Calculated properties

Y2MoO5 in P-1 | r²SCAN (remark: the magnetic order is undecided) | net magnetic moment μ 0.0 μ_B/atom